DFT results

- CuAu-I ordered InGaAs2 (space group P-4m2), Zn on Ga's site next to a vacancy of As, an ordered alloy: r2SCAN (+2/0) thermodynamic transition level above the valence band edge -0.22 eV
- NaCl-type rubidium hydride, Li interstitial defect: HSE06 (+1/0) thermodynamic transition level above the valence band edge 3.77 eV, (+1/0) thermodynamic transition level below the conduction band edge 0.13 eV
- orthorhombic Mg3(BO3)2 (trimagnesium diborate) (space group Pnnm, #58), Si-for-B substitution: DD-RSH-CAM (+1/−1) thermodynamic transition level above the valence band edge 7.19 eV, (+1/−1) thermodynamic transition level below the conduction band edge 2.51 eV
- LiNbO3-type lithium metatantalate, Hf-for-Li substitution: HSE06 (+3/+2) thermodynamic transition level above the valence band edge 4.82 eV, (+3/+2) thermodynamic transition level below the conduction band edge 0.59 eV